Calculated properties

GaPt2Mg (Fm-3m); r2SCAN+SOC; density of states within about 0.2 eV of the Fermi level 0.425 states/eV per atom
Pt4MgCa2Ge3 (P-4m2), (110)-plane biaxial strain: -1%; r2SCAN; density of states within about 0.2 eV of the Fermi level 0.507 states/eV per atom; energy relative to the unstrained cell -0.478 meV/atom; mean in-plane stress, positive in tension 0.052 GPa
Cr3Si-type V3Ge; LDA; density of states within about 0.2 eV of the Fermi level 1.599 states/eV per atom
In2SmO4Cl (P4/mmm); HSE06; density of states within about 0.2 eV of the Fermi level 0.281 states/eV per atom; spin polarisation near the Fermi level 98.48 %; largest spin moment on one atom 4.976 μB
EuSrTi2O6 (I-42m), +1.5% biaxial strain in the (001) plane; PBEsol; density of states within about 0.2 eV of the Fermi level 1.097 states/eV per atom; spin polarisation near the Fermi level 87.29 %; largest spin moment on one atom 6.440 μB; energy relative to the unstrained cell 4.908 meV/atom; mean in-plane stress, positive in tension 4.704 GPa
3R-TaSe2 (R3m), at 8 GPa; r2SCAN+D3(BJ); density of states within about 0.2 eV of the Fermi level 0.717 states/eV per atom; mean Fermi velocity 3.127 10⁵ m/s
HfNbAg (I4mm); HSE06; density of states within about 0.2 eV of the Fermi level 0.396 states/eV per atom; mean Fermi velocity 5.711 10⁵ m/s
NbTi2Hf2N5 (R-3m), (0001)-plane biaxial strain: +1.2%; r2SCAN+SOC; density of states within about 0.2 eV of the Fermi level 0.357 states/eV per atom
Ti2WGe2Si4 (C2/m), lattice fixed to that of WMo2Ge2Si4; PBEsol; density of states within about 0.2 eV of the Fermi level 0.423 states/eV per atom
CuNi2Zr2 (C2/c); r2SCAN+rVV10; density of states within about 0.2 eV of the Fermi level 0.786 states/eV per atom
Sn4CuPd2Ni (C2/m); HSE06; density of states within about 0.2 eV of the Fermi level 0.318 states/eV per atom
CuRhCa3 (P2_1/m), +1.6% equibiaxial strain in (100), other strain components zero; PBEsol (remark: doubtful); density of states within about 0.2 eV of the Fermi level 0.369 states/eV per atom
Mo2VSe4Te2 (P3m1), lattice fixed to that of NbMo2Se4Te2; rev-vdW-DF2; density of states within about 0.2 eV of the Fermi level 0.332 states/eV per atom; spin polarisation near the Fermi level -29.53 %; largest spin moment on one atom 0.885 μB
PbInS3 (C2/m); rev-vdW-DF2; density of states within about 0.2 eV of the Fermi level 0.171 states/eV per atom
Cu2Pt3 (R-3m), 5 GPa; PBEsol; density of states within about 0.2 eV of the Fermi level 0.807 states/eV per atom
PdTa2S6 (C2/m), (100)-plane biaxial strain: +1%; vdW-DF-C09; density of states within about 0.2 eV of the Fermi level 0.127 states/eV per atom
TaLaSbO6 (P312); PBEsol; density of states within about 0.2 eV of the Fermi level 0.467 states/eV per atom
CoIr3Ru2 (Amm2); PBEsol; density of states within about 0.2 eV of the Fermi level 1.080 states/eV per atom; spin polarisation near the Fermi level 2.65 %; largest spin moment on one atom 0.842 μB
NiPt4Co2Fe (P2/m), (100)-plane biaxial strain: -1%; PBEsol; density of states within about 0.2 eV of the Fermi level 1.134 states/eV per atom; spin polarisation near the Fermi level -55.03 %; largest spin moment on one atom 2.835 μB; energy relative to the unstrained cell 3.521 meV/atom; mean in-plane stress, positive in tension -4.362 GPa
Pt7V (Fm-3m); WC; density of states within about 0.2 eV of the Fermi level 1.464 states/eV per atom; spin polarisation near the Fermi level 27.47 %; largest spin moment on one atom 1.380 μB
GaAl2P2As (I4mm), (110)-plane biaxial strain: +1%; HSE06; density of states within about 0.2 eV of the Fermi level 0.317 states/eV per atom
Nb3Fe2Cu (P4/mmm); PBEsol; density of states within about 0.2 eV of the Fermi level 0.964 states/eV per atom; spin polarisation near the Fermi level 33.61 %; largest spin moment on one atom 1.148 μB
CsAuF4 (cesium tetrafluoroaurate(III)) (P4/mmm); r2SCAN; density of states within about 0.2 eV of the Fermi level 0.155 states/eV per atom
Ir6Ru2Cr (C2/m); LDA; density of states within about 0.2 eV of the Fermi level 0.921 states/eV per atom
MnAu2Ag6 (P-1), -1% uniaxial strain along [100]; HISS; density of states within about 0.2 eV of the Fermi level 0.238 states/eV per atom; spin polarisation near the Fermi level -5.42 %; largest spin moment on one atom 4.618 μB
TiAg2Al5 (I4/mmm); BEEF-vdW; density of states within about 0.2 eV of the Fermi level 0.278 states/eV per atom
Co2CaGe2 (I4/mmm), lattice fixed to that of CaCo2Sn2; r2SCAN (remark: doubtful: a control may not isolate what it is meant to, or may not be quite as described); density of states within about 0.2 eV of the Fermi level 0.639 states/eV per atom
Ag3PdLa4 (Pmm2), +1.5% equibiaxial strain in (001), other strain components zero; r2SCAN; density of states within about 0.2 eV of the Fermi level 0.910 states/eV per atom; energy relative to the unstrained cell 4.120 meV/atom; mean in-plane stress, positive in tension 1.550 GPa
TiSi (Cmmm); SCAN+rVV10; density of states within about 0.2 eV of the Fermi level 0.548 states/eV per atom; mean Fermi velocity 4.465 10⁵ m/s
La4PTe2O (P2/m); LAK; density of states within about 0.2 eV of the Fermi level 0.433 states/eV per atom
ScAuIn (P-62m); BLYP; density of states within about 0.2 eV of the Fermi level 0.401 states/eV per atom
AlMnRuZr (F-43m), [001] axis strained by +1.6%, remaining dimensions unchanged; r2SCAN; density of states within about 0.2 eV of the Fermi level 0.733 states/eV per atom; mean Fermi velocity 2.829 10⁵ m/s; spin polarisation near the Fermi level -28.53 %; largest spin moment on one atom 3.474 μB